Simulation summary

* ZnSiCl6, 2D sheet: HSE06@PBE electron affinity (EA) 3.2 eV